Crystal  Symmetry  System  Method  Remark  Result
Ta(CH₂)* dissociation to Ta* + CH₂* over Si-terminated TaSi₂(101̄2)  -  -  rev-vdW-DF2  the barrier may be too low, as DFT didn't follow the whole path  Ta–C distance in the transition state, breaking bond 2.68 Å; magnitude of the TS imaginary frequency with the slab atoms held fixed 93 cm⁻¹; net Bader charge of the adsorbate at the transition state -0.45 e; ZPE correction to the forward barrier -0.04 eV
HBr/wz-ZnO(101̄0) adsorption system (3.0 molecules nm⁻², initially bare surface)  -  removal of one surface atom as ZnBr2(g), 1.34 nm² cell  RPBE//r2SCAN+rVV10  not checked against measurements; an upper bound  E_removal (easiest site found, any ligands from the surface) 2.31 eV
intermediate of the gas-phase reaction Si(CH3)2(N(CH3)2)2 + Si(NH2)4 → Si(CH3)2(NH2)(N(CH3)2) + Si(NH2)3(N(CH3)2)  -  singlet, with both the old and the new bonds; second reactant: a molecular model of an amino group; surface modeled: silicon nitride  ωB97X-D3(BJ)  -  length of the Si–N bond that is cleaved in the reaction 1.92 Å; Si–N bond length (shorter bond formed by the reaction) 1.94 Å; Mayer bond order (MBO) of the shorter Si–N bond made in the reaction 0.65; Si···N separation for the longer bond made in the reaction 2.10 Å; Si-N Mayer index, longer of the reaction's new bonds 0.57
Mo self-diffusion along the Σ5 (001) twist grain boundary in bcc Mo  -  -  r²SCAN  this method missed its lab check  E_f(V_Mo) 1.40 eV; self-interstitial formation energy E_f^SIA of Mo 2.04 eV
gaseous Sn(NH2)2  -  name: diamidotin  B2GP-PLYP-D3(BJ)//ωB97X-D3(BJ)  not checked against measurements; spin-contaminated  ionization energy without geometry relaxation 8.86 eV
isolated Na⁰–Si⁰ atom pair  -  lowest electronic state found, relative to the separate atoms  scalar-relativistic r2SCAN  not checked against measurements  E_int at R = 1.4 Å 9.534 eV; E_int at R = 1.5 Å 6.905 eV; E_int at R = 1.6 Å 4.859 eV; E_int at R = 1.8 Å 1.934 eV; E_int at R = 2 Å 0.133 eV; E_int at R = 2.2 Å -0.875 eV
amorphous TiO₂ with 4.1 OH per 100 Å² of surface  -  reaction O-H* + MoCl5 → O-MoCl4* + HCl at a full inhibitor layer of aniline (bound by aniline + OH* → C6H6N* + H2O; 2.7 per nm²), 1.46 nm² cell, gas at 10 Pa  transition-state theory on rev-vdW-DF2//r2SCAN+rVV10  not checked against measurements; from a constrained structure, not a true saddle; its electronic state is in doubt; one patch of a glass that a learned potential made; the products lie above the transition state; with estimated vibrations  log k (base 10, k in s⁻¹) for the surface reaction from the adsorbed state at 400 °C 5.4
hydroxylated m-ZrO₂(1̄11) with 4.5 bridging OH/nm²  -  reaction O-H* + Ru(EtCp)2 → O-Ru(EtCp)* + EtCpH (Ru(EtCp)2 = bis(ethylcyclopentadienyl)ruthenium) at a full inhibitor layer of acetylacetone (enol) (bound by Hacac + OH* → C5H7O2* + H2O; 3.0 per nm²), 1.33 nm² cell, gas at 10 Pa  transition-state theory on r2SCAN+rVV10  not checked against measurements; from a constrained structure, not a true saddle; the final products' energy is unknown; with estimated vibrations  common logarithm of the net per-site reaction rate in s⁻¹ at 150 °C, competition from other reactions ignored -58.5; common logarithm of the net per-site reaction rate in s⁻¹ at 250 °C, competition from other reactions ignored -47.7; common logarithm of the net per-site reaction rate in s⁻¹ at 350 °C, competition from other reactions ignored -40.3
β-Ga₂O₃  No. 12  Ga vacancy complexed with F incorporated on the O sublattice, in its lowest form at each charge  HSE06  not checked against measurements  (-1/-2) CTL above the VBM 2.05 eV; ∂(ε(-1/-2) − E_VBM)/∂P 17 meV/GPa; shift per unit pressure of the (-1/-2) trap depth measured from the conduction band edge, EC − ET 29 meV/GPa
N on O's site in amorphous In-Ga oxide (In:Ga = 1:1)  -  charge -1, as a nitride ion, with N bonded to Ga at 1.87 Å, Ga at 1.88 Å, In at 2.07 Å, Ga at 2.22 Å  r²SCAN  a learned potential made the glass  highest defect-mode frequency in the harmonic, fixed-host approximation 734 cm⁻¹; Bader effective charge of that N -1.61 e
amorphous indium gallium zinc oxide with an atomic ratio of In:Ga:Zn = 2:2:1  -  O atom (bonded to 3 In at 2.08 to 2.14 Å), defect-free, quenched sample 5  r2SCAN with semicore states  such values missed their lab check; a learned potential made the glass  ¹⁷O quadrupolar coupling constant C_Q 6.14 MHz
monoclinic HfO₂  -  Tc incorporated on the Hf sublattice, net spin 1 μB at charge -4 and 0 μB at charge -5  r²SCAN  one charge is never the lowest (negative U); an unsure charge correction  configuration coordinate displacement ΔQ for the -4/-5 transition 2.29 amu^½ Å; largest atom displacement on changing charge state, -4/-5 0.12 Å
H2O adsorbed on α-cristobalite SiO2(101) with 4.9 F per nm²  -  coverage 0.61 per nm², intact  r2SCAN+rVV10  -  minimum nonbonded O(ads)···Si(surf) distance 3.16 Å; largest O-H bond length change, adsorbed minus free molecule 0.002 Å
O-vacancy defect near the interface of an amorphous HfO₂ film on amorphous SiO₂  -  1.2 Å into the amorphous HfO2 from interface 1, total charge +2, reaction: H in the O vacancy + H on a nearby anion → the vacancy + H2  HISS + transition-state theory with a kT/h prefactor  one path at one site in one model; an end point may not be fully relaxed; may include a change elsewhere in the stack; the reactants have a lower arrangement; not checked against measurements  log10 of the zero-point-energy-corrected forward reaction frequency in Hz (s⁻¹) at 125 °C 3.6; log10 of the zero-point-energy-corrected forward reaction frequency in Hz (s⁻¹) at 400 °C 7.6
GeH4 adsorbed on amorphous InGaZnO4 with 6.9 OH per nm²  -  coverage 0.86 per nm², intact  r2SCAN+rVV10  one small patch, and a learned potential made the glass; the surface is metastable, as it has a lower form  adsorbate net charge from Bader analysis 0.02 e; adsorbate-induced shift of the vacuum level -0.04 eV
bare TiSi₂ (C54) (001)  -  reaction MoO2Cl2 → MoOCl2* + O* at a full inhibitor layer of butanal (bound by butanal → C4H7O* + H*; 3.8 per nm²), 1.57 nm² cell, gas at 10 Pa  transition-state theory on r2SCAN+rVV10  not checked against measurements; other bonds change too; the inhibitors move aside, over an unknown barrier; the product can fall back, so it assumes a further step that takes 1 s; the slab has a lower form; with estimated vibrations  common logarithm of the net per-site reaction rate in s⁻¹ at 250 °C, competition from other reactions ignored 4.2; common logarithm of the net per-site reaction rate in s⁻¹ at 400 °C, competition from other reactions ignored 4.1; common logarithm of the net per-site reaction rate in s⁻¹ at 550 °C, competition from other reactions ignored 1.3